Q: What does r²SCAN+rVV10//rev-vdW-DF2 give for solid Ga(C4H10NO)(Me)2 (C4H10NO has SMILES CNCCC[O-]) (molecular lattice, space group P21, primitive-cell Z = 2) (remark: the same calculation in rev-vdW-DF2 missed its lab check on differences between like compounds; melting and decomposition are ignored)?
A: The log10 of the vapor pressure in Pa (25 °C) is -4.1, the log10 of the vapor pressure in Pa (100 °C) is 0.0, the log10 of the vapor pressure in Pa (150 °C) is 1.9, the log10 of the vapor pressure in Pa (200 °C) is 3.4 and the sublimation temperature at a vapor pressure of 1 Torr is 430 K.

Task: estimate the r²SCAN+rVV10//rev-vdW-DF2 result for solid SiBr4 (molecular crystal, space group Pa-3, 8 formula units per primitive cell) (remark: the same calculation in rev-vdW-DF2 missed its lab check on differences between like compounds; melting and decomposition are ignored).
Answer: log10 of the vapor pressure in Pa (-50 °C) 0.5, log10 of the vapor pressure in Pa (0 °C) 2.9, log10 of the vapor pressure in Pa (25 °C) 3.8, log10 of the vapor pressure in Pa (50 °C) 4.5 and sublimation temperature at a vapor pressure of 1 Torr 254 K

Q: What does r²SCAN+rVV10//rev-vdW-DF2 give for solid In(C5H10NOS)3 (C5H10NOS has SMILES CCN(CC)C(=O)[S-]) (molecular crystal in the P$\bar{1}$ structure, primitive cell of 2 formula units) (remark: the same calculation in rev-vdW-DF2 missed its lab check on differences between like compounds; melting and decomposition are ignored; a very soft mode may overstate the entropy and pressure)?
A: The log10 of the vapor pressure in Pa (25 °C) is -11.1, the log10 of the vapor pressure in Pa (175 °C) is -0.2, the log10 of the vapor pressure in Pa (225 °C) is 1.9, the log10 of the vapor pressure in Pa (275 °C) is 3.7 and the sublimation temperature at a vapor pressure of 1 Torr is 504 K.

Task: estimate the r²SCAN-D4//rev-vdW-DF2 result for solid Ru(C6H4N)(C5H5) (C6H4N has SMILES [N-]=C=C1C=CC=C1) (molecular crystal, space group P212121, 4 formula units per primitive cell, hypothetical packing copied from the Fe analogue) (remark: the same calculation in rev-vdW-DF2 missed its lab check on differences between like compounds; melting and decomposition are ignored; this method overstates metal-organics' vapor pressures, on average over tenfold).
Answer: log10 of the vapor pressure in Pa (25 °C) -0.4, log10 of the vapor pressure in Pa (50 °C) 0.8, log10 of the vapor pressure in Pa (100 °C) 2.8, log10 of the vapor pressure in Pa (150 °C) 4.3 and sublimation temperature at a vapor pressure of 1 Torr 354 K

Task: estimate the r²SCAN-D4//rev-vdW-DF2 result for solid-phase Ta$_4$F$_{20}$ (molecular crystal, SG C2/m, 1 f.u./primitive cell) (remark: the same calculation in rev-vdW-DF2 missed its lab check on differences between like compounds; melting and decomposition are ignored; a very soft mode may overstate the entropy and pressure).
Answer: log10 of the vapor pressure in Pa (0 °C) -3.1, log10 of the vapor pressure in Pa (25 °C) -1.1, log10 of the vapor pressure in Pa (50 °C) 0.6, log10 of the vapor pressure in Pa (100 °C) 3.3 and sublimation temperature at a vapor pressure of 1 Torr 350 K

Task: estimate the r²SCAN+rVV10//rev-vdW-DF2 result for bulk crystalline lead acetylacetonate [Pb(acac)2] (molecular crystal in the P21/c structure, primitive cell of 4 formula units) (remark: the same calculation in rev-vdW-DF2 missed its lab check on differences between like compounds; melting and decomposition are ignored).
Answer: log10 of the vapor pressure in Pa (25 °C) -5.5, log10 of the vapor pressure in Pa (100 °C) -0.9, log10 of the vapor pressure in Pa (150 °C) 1.2, log10 of the vapor pressure in Pa (200 °C) 2.9 and sublimation temperature at a vapor pressure of 1 Torr 450 K

Q: What does rev-vdW-DF2 give for solid Mo2Cl10 (molecular crystal, space group C2/m, 3 formula units per primitive cell) (remark: this method missed its lab check on differences between like compounds; melting and decomposition are ignored; the crystal's vibrations may need more k-points; the crystal's electronic state is unsure; this functional's sublimation energies depend on the pseudopotentials)?
A: The log10 of the vapor pressure in Pa (25 °C) is -1.6, the log10 of the vapor pressure in Pa (50 °C) is -0.3, the log10 of the vapor pressure in Pa (100 °C) is 1.8, the log10 of the vapor pressure in Pa (150 °C) is 3.3 and the sublimation temperature at a vapor pressure of 1 Torr is 383 K.

Q: What does r²SCAN+rVV10//rev-vdW-DF2 give for solid-phase SiH$_4$ (molecular crystal, space group P212121, 4 formula units per primitive cell, hypothetical packing copied from the Ge analogue) (remark: the same calculation in rev-vdW-DF2 missed its lab check on differences between like compounds; melting and decomposition are ignored; the crystal has an imaginary mode)?
A: The log10 of the vapor pressure in Pa (-175 °C) is 2.8, the log10 of the vapor pressure in Pa (-125 °C) is 5.7, the log10 of the vapor pressure in Pa (25 °C) is 8.4 and the sublimation temperature at a vapor pressure of 1 Torr is 91 K.

Q: What does r²SCAN+rVV10//rev-vdW-DF2 give for solid Ga2(C5H10N)2H4 (C5H10N has SMILES C1CC[N-]CC1) (molecular crystal in the P21/c structure, primitive cell of 2 formula units) (remark: the same calculation in rev-vdW-DF2 missed its lab check on differences between like compounds; melting and decomposition are ignored)?
A: The log10 of the vapor pressure in Pa (25 °C) is -1.7, the log10 of the vapor pressure in Pa (50 °C) is -0.3, the log10 of the vapor pressure in Pa (100 °C) is 1.9, the log10 of the vapor pressure in Pa (150 °C) is 3.5 and the sublimation temperature at a vapor pressure of 1 Torr is 381 K.

Q: What does r²SCAN-D4//rev-vdW-DF2 give for solid In(C5H10NOS)(Et)2 (C5H10NOS has SMILES CCN(CC)C(=O)[S-]) (molecules joined by long bonds, space group P21/c, 4 formula units per primitive cell) (remark: the same calculation in rev-vdW-DF2 missed its lab check on differences between like compounds; melting and decomposition are ignored; this method overstates metal-organics' vapor pressures, on average over tenfold)?
A: The log10 of the vapor pressure in Pa (25 °C) is -1.6, the log10 of the vapor pressure in Pa (50 °C) is 0.0, the log10 of the vapor pressure in Pa (100 °C) is 2.5, the log10 of the vapor pressure in Pa (150 °C) is 4.4 and the sublimation temperature at a vapor pressure of 1 Torr is 365 K.

Task: estimate the r²SCAN-D4//rev-vdW-DF2 result for solid In2(tmeda)(Me)6 (molecular crystal, space group P21/c, 2 formula units per primitive cell, hypothetical packing copied from the Ga analogue) (remark: the same calculation in rev-vdW-DF2 missed its lab check on differences between like compounds; melting and decomposition are ignored; this method overstates metal-organics' vapor pressures, on average over tenfold; the real compound may be bridged, and far less volatile; a very soft mode may overstate the entropy and pressure).
Answer: log10 of the vapor pressure in Pa (25 °C) 0.5, log10 of the vapor pressure in Pa (75 °C) 3.1, log10 of the vapor pressure in Pa (125 °C) 5.1 and sublimation temperature at a vapor pressure of 1 Torr 327 K

Task: estimate the r²SCAN+rVV10//rev-vdW-DF2 result for solid Al2(tmeda)(Me)6 (molecular crystal, space group P21/c, 2 formula units per primitive cell) (remark: the same calculation in rev-vdW-DF2 missed its lab check on differences between like compounds; melting and decomposition are ignored; a very soft mode may overstate the entropy and pressure).
Answer: log10 of the vapor pressure in Pa (25 °C) -5.2, log10 of the vapor pressure in Pa (100 °C) -0.4, log10 of the vapor pressure in Pa (150 °C) 1.8, log10 of the vapor pressure in Pa (200 °C) 3.5 and sublimation temperature at a vapor pressure of 1 Torr 432 K

Task: estimate the PBE0-D4//rev-vdW-DF2 result for solid Ge2H6S (SMILES [GeH3][S][GeH3]) (molecular crystal, space group Pbcn, 8 formula units per primitive cell, hypothetical packing copied from the Si analogue) (remark: the same calculation in rev-vdW-DF2 missed its lab check on differences between like compounds; melting and decomposition are ignored).
Answer: log10 of the vapor pressure in Pa (-100 °C) -3.5, log10 of the vapor pressure in Pa (-50 °C) 0.6, log10 of the vapor pressure in Pa (0 °C) 3.1, log10 of the vapor pressure in Pa (25 °C) 4.0 and sublimation temperature at a vapor pressure of 1 Torr 252 K

Task: estimate the PBE0-D4//rev-vdW-DF2 result for solid-phase Lu(C$_5$H$_5$)$_3$ (molecular crystal, space group P212121, 4 formula units per primitive cell, hypothetical packing copied from the Yb analogue) (remark: the same calculation in rev-vdW-DF2 missed its lab check on differences between like compounds; melting and decomposition are ignored; this method overstates metal-organics' vapor pressures, on average over tenfold).
Answer: log10 of the vapor pressure in Pa (25 °C) -1.3, log10 of the vapor pressure in Pa (125 °C) 3.0, log10 of the vapor pressure in Pa (175 °C) 4.3, log10 of the vapor pressure in Pa (225 °C) 5.4 and sublimation temperature at a vapor pressure of 1 Torr 373 K

Task: estimate the r²SCAN+rVV10//rev-vdW-DF2 result for solid C4H11ClSi (SMILES C[Si](C)(C)CCl) (molecular crystal, space group Pna21, 4 formula units per primitive cell) (remark: the same calculation in rev-vdW-DF2 missed its lab check on differences between like compounds; melting and decomposition are ignored).
Answer: log10 of the vapor pressure in Pa (-75 °C) 0.1, log10 of the vapor pressure in Pa (-25 °C) 3.0, log10 of the vapor pressure in Pa (25 °C) 4.9 and sublimation temperature at a vapor pressure of 1 Torr 230 K

Task: estimate the r²SCAN-D4//rev-vdW-DF2 result for solid Os(C7H8)(C6H8) (C7H8 has SMILES Cc1ccccc1, C6H8 has SMILES C1=CCCC=C1) (molecular crystal, space group P-1, 2 formula units per primitive cell, hypothetical packing copied from the Ru analogue) (remark: the same calculation in rev-vdW-DF2 missed its lab check on differences between like compounds; melting and decomposition are ignored; this method overstates metal-organics' vapor pressures, on average over tenfold).
Answer: log10 of the vapor pressure in Pa (25 °C) 0.7, log10 of the vapor pressure in Pa (50 °C) 1.9, log10 of the vapor pressure in Pa (100 °C) 3.8, log10 of the vapor pressure in Pa (150 °C) 5.3 and sublimation temperature at a vapor pressure of 1 Torr 328 K